Computed values

1. mcbirneyite (Cu₃V₂O₈), manganese substitutional on copper (4-fold site), 1 of 6 replaced: vdW-DF-C09 total spin moment per cell 2 μB, maximum site-projected spin moment 3.508 μB
2. CdHg₂Se₃ (Cmc2₁, No. 36): PET-OMAD-S+D3(BJ) (machine-learned potential) K0 56 GPa
3. MoRu₃Al₂ (P4/mmm, No. 123), (1 1 0) slab, 6.3 Å slab: DFT (LDA) DOS within ~0.2 eV of EF 0.975 states/eV per atom
4. PtPd₁₂Sn₃ (P4/mmm, No. 123), neutral vacancy on the palladium sublattice (site 1 of 5), 32-atom supercell, referenced to the pure elements: DFT (r2SCAN) formation energy 1.27 eV
5. CoNi₇Si₂Ge₂ (Pm, No. 6): hybrid DFT (HSE06) DOS within ~0.4 eV of EF 0.228 states/eV per atom
6. CaBi (P6₃/mmc, No. 194), (101̄0) slab, 12.6 Å slab: DFT-PBEsol (remark: doubtful) work function 2.85 eV
7. Mg₃Au₂Zn₂ (Cmmm, No. 65): PET-MAD-S 1.6 (machine-learned potential) Hill shear modulus 30.46 GPa, VRH Young's modulus 80.65 GPa, Poisson's ratio νH in the Hill approximation 0.324, polycrystalline longitudinal elastic wave velocity vl 3.754 km/s, transverse sound velocity vt of the polycrystalline aggregate 1.917 km/s, Debye temperature from elastic wave velocities 248.2 K
8. MAX-phase Ti₂GaC, iron substitutional on gallium, 1 of 8 replaced: DFT-PBEsol unit-cell edge length a 3.032 angstrom, c-axis length 13.28 angstrom, average bond length at the dopant site (12 nearest neighbors) 2.900 angstrom, ΔV/V (per-atom volumes) -0.900 %
9. Mg₆S₄TeSe (P1, No. 1): DFT (r2SCAN) excess enthalpy over a mechanical mixture of Cm Mg₃S₂Se and Cm Mg₃S₂Te 0.448 meV atom⁻¹
10. Ti₄Mn₂Rh₄Au₂Al₃Ga (Fmm2, No. 42): DFT (r2SCAN) mean separation ⟨d⟩ between aluminum and its 13 closest neighbors 2.774 angstrom
11. Bi₃SbO₆ (Pc, No. 7): SevenNet-0 (machine-learned potential) Hill shear modulus 22.86 GPa, VRH Young's modulus 56.63 GPa, highest phonon frequency at q = 0 for the cell used in the calculation 522.4 cm-1, Poisson's ratio νH in the Hill approximation 0.238, polycrystalline longitudinal elastic wave velocity vl 2.840 km/s, transverse sound velocity vt of the polycrystalline aggregate 1.664 km/s
12. HfMn₂O₃ (P6̄2c, No. 190): r²SCAN+rVV10 DOS within ~0.4 eV of EF 0.272 states/eV per atom, near-EF spin polarization -81.65 %, maximum site-projected spin moment 4.072 μB, excess enthalpy over a mechanical mixture of P6̄2m HfO and P6̄2m MnO -150.0 meV atom⁻¹